Calculated properties

HSE06 (partly with r2SCAN force constants) + T-matrix and Boltzmann transport run on rutile SnO₂ (space group P4₂/mnm, tetragonal), Nb_Sn center, charge +1, no free-carrier scattering, 1e20 defects/cm³, averaged over directions (remark: the same calculation in r2SCAN missed its lab check on dopants that give free carriers; the change in the bonds probably reaches beyond the atoms calculated) finished: κ_L (300 K, defect mass perturbation only) = 46.7 W/mK
PBEsol (partly with r2SCAN force constants) + T-matrix and Boltzmann transport run on diamond cubic Si (space group Fd-3m), I on Si's site, charge +1, no free-carrier scattering, 1e20 defects/cm³ (remark: the same calculation in r2SCAN missed its lab check on dopants that give free carriers; rough, as its electronic state depends on the k-points) finished: κ_L (300 K, defect mass perturbation only) = 62.7 W/mK, lattice thermal conductivity at 300 K with defect scattering from force-constant changes only = 61.2 W/mK
r2SCAN + T-matrix and Boltzmann transport run on 3C-SiC, Zr_Si center, neutral, 1e20 defects/cm³ (remark: this method missed its lab check; may not be converged in the phonon mesh) finished: κ_L (300 K, defect mass perturbation only) = 237 W/mK, lattice thermal conductivity at 300 K with defect scattering from force-constant changes only = 281 W/mK
r2SCAN + T-matrix and Boltzmann transport run on c-BN, Co_B center, charge -1, 3 unpaired electrons, no free-carrier scattering, 1e20 defects/cm³ (remark: this method missed its lab check on dopants that give free carriers; the defect's scattering is probably a little low; leaves out scattering by the defect's spin or reorientation) finished: κ_ph at 300 K for a 20 nm phonon-boundary scattering length = 55.5 W/mK, κ_ph at 300 K for a 100 nm phonon-boundary scattering length = 132 W/mK, κ_ph at 300 K for a 1000 nm phonon-boundary scattering length = 224 W/mK
PBEsol (partly with r2SCAN force constants) + T-matrix and Boltzmann transport run on wurtzite GaN (space group P6₃mc, hexagonal), Br_N center, charge +2, no free-carrier scattering, 1e20 defects/cm³, averaged over directions (remark: the same calculation in r2SCAN missed its lab check on dopants that give free carriers; the defect's scattering is probably a little low) finished: lattice thermal conductivity at 300 K with defect scattering from force-constant changes only = 118 W/mK
r2SCAN + T-matrix and Boltzmann transport run on alpha-Al₂O₃ (space group R3̄c, rhombohedral), vacant O lattice site, charge +2, no free-carrier scattering, 1e20 defects/cm³ (remark: this method missed its lab check on dopants that give free carriers; the defect's scattering is probably a little low; a lower structure may have been missed; this charge state may not be the stable one) finished: κ_L (⊥ c, 300 K) = 32.4 W/mK, lattice contribution to the thermal conductivity in the c direction at 300 K = 33.4 W/mK
r2SCAN + T-matrix and Boltzmann transport run on ZnInGaO4 (space group R3m), P on Ga's site, ordered model, charge +2, no free-carrier scattering, 1e20 defects/cm³, averaged over directions (remark: this method missed its lab check on dopants that give free carriers; the defect's scattering is probably a little low; the real, disordered material conducts heat much less well) finished: lattice thermal conductivity at 300 K with defect scattering from force-constant changes only = 21.0 W/mK
HSE06 (partly with r2SCAN force constants) + T-matrix and Boltzmann transport run on β-Ga₂O₃ (space group C2/m, monoclinic), Hᵢ center, charge +1, no free-carrier scattering, 1e20 defects/cm³, averaged over directions (remark: the same calculation in r2SCAN missed its lab check on dopants that give free carriers; the defect's scattering is probably a little low) finished: κ_ph at 300 K for a 20 nm phonon-boundary scattering length = 5.31 W/mK, κ_ph at 300 K for a 100 nm phonon-boundary scattering length = 8.48 W/mK, κ_ph at 300 K for a 1000 nm phonon-boundary scattering length = 12.8 W/mK